Simulation summary

| Formula | Space group | System | Method | Remark | Result |
|---|---|---|---|---|---|
| SbGaF6 | R-3 | - | AM05 | doubtful | m_h* (harmonic average over directions) 2.180 m_e |
| C14H24Si2 | C2/m | - | DFT (LDA) | doubtful | m_h* (harmonic average over directions) 2.347 m_e |
| PbClI | Pnma | - | r2SCAN+rVV10 | doubtful | m_h* (harmonic average over directions) 1.710 m_e |
| CsLiZrF6 | P312 | +1.5% biaxial strain in the (0001) plane | DFT-r2SCAN | - | m_h* (harmonic average over directions) 2.598 m_e; strain energy per atom 0.989 meV atom⁻¹; mean biaxial stress (tension positive) 0.768 GPa |
| zinc hexafluorogermanate | P-31c | - | AM05 | doubtful | m_h* (harmonic average over directions) 4.567 m_e |
| SiSn | P3m1 | - | DFT-r2SCAN | - | m_h* (harmonic average over directions) 0.128 m_e |
| C2H4P4 | Cc | pressure: 3 GPa | DFT (LDA) | - | m_h* (harmonic average over directions) 1.197 m_e |
| Lu2AlNbO7 | Cm | (001)-plane biaxial strain: +1.6% | LAK | - | m_h* (harmonic average over directions) 3.773 m_e; strain energy per atom 4.661 meV atom⁻¹; mean biaxial stress (tension positive) 3.507 GPa |
| C2HgN2Te2 | C2/m | - | TASK | - | m_h* (harmonic average over directions) 0.935 m_e |
| Tl2TeCl4Br2 | I4/mmm | - | DFT-PBEsol | - | m_h* (harmonic average over directions) 2.305 m_e |
| Pd2SiS6 | C2/m | - | r2SCAN+D3(BJ) | - | m_h* (harmonic average over directions) 1.138 m_e; median photon energy hν for optical transitions 2.575 eV |
| CF2OS | P21/c | (010)-plane biaxial strain: -0.75% | r2SCAN+rVV10 | doubtful | m_h* (harmonic average over directions) 3.171 m_e |
| NS | P21/c | - | AK13 | doubtful | m_h* (harmonic average over directions) 2.574 m_e |
| C31H19N3 | Cc | -1% biaxial strain in the (001) plane | r2SCAN+D3(BJ) | doubtful | m_h* (harmonic average over directions) 4.241 m_e |
| P4SO6 | P21/c | at 2 GPa | r2SCAN+D3(BJ) | - | m_h* (harmonic average over directions) 0.746 m_e |
| titanite-type CaGe2O5 | C2/c | [100]–[010] shear strain: +1.8% | DFT-r2SCAN | - | m_h* (harmonic average over directions) 2.674 m_e; strain energy per atom 0.629 meV atom⁻¹; shear stress τ 1.012 GPa |
| PbH3Br | Cmc21 | - | rev-vdW-DF2 | - | m_h* (harmonic average over directions) 1.259 m_e |
| Sc3Ga2N5 | I-4m2 | - | DFT-r2SCAN | - | m_h* (harmonic average over directions) 1.078 m_e; G_H 60.01 GPa; E_VRH 160.3 GPa; C11 283.5 GPa; C12 67.75 GPa |
| C8H6N2O2S4 | P-1 | - | r2SCAN+D3(BJ)-ATM | - | m_h* (harmonic average over directions) 0.842 m_e |
| alpha-aluminum hydride | - | pressure: 10 GPa | DFT (LDA) | - | m_h* (harmonic average over directions) 0.672 m_e |
| lutetium tantalate | I41/a | pressure: 20 GPa | DFT-r2SCAN | doubtful | m_h* (harmonic average over directions) 2.005 m_e |
| C26H10F4S4 | P21/c | - | r2SCAN+rVV10 | - | m_h* (harmonic average over directions) 4.797 m_e |
| RbTlSc2Se4 | P-6m2 | - | DFT-r2SCAN | - | m_h* (harmonic average over directions) 0.605 m_e; G_H 26.70 GPa; E_VRH 66.98 GPa; C11 80.62 GPa; C12 27.84 GPa |
| CdHg3Zn4Te8 | P3m1 | - | r2SCAN+rVV10 | - | m_h* (harmonic average over directions) 0.154 m_e |
| Sc2InAlN4 | P4mm | - | DFT-PBEsol | doubtful: the gap is so narrow that the bands may be inverted | m_h* (harmonic average over directions) 0.609 m_e |
| C4H8N2O4 | C2/m | - | GLLB-SC | doubtful | m_h* (harmonic average over directions) 7.439 m_e |
| XeC2O4F2 | C2/m | -4.5% equibiaxial strain in (100), other strain components zero | HSE06+D3(BJ) | doubtful | m_h* (harmonic average over directions) 4.593 m_e |
| Cs4RbAuO2Te | P4/mmm | on the lattice of Cs4RbAuO2Se | rSCAN | doubtful | m_h* (harmonic average over directions) 1.733 m_e |
| Ti3Pt2NiSi3 | P3m1 | - | LAK | - | m_h* (harmonic average over directions) 2.110 m_e |
| CaHfSiO5 | C2/c | - | MS2 | doubtful | m_h* (harmonic average over directions) 1.388 m_e |
| BiNSe2F6 | Cmmm | - | HLE17 | doubtful | m_h* (harmonic average over directions) 1.072 m_e |
| Cs2Se5 | C2/m | - | DFT-r2SCAN | doubtful | m_h* (harmonic average over directions) 0.569 m_e |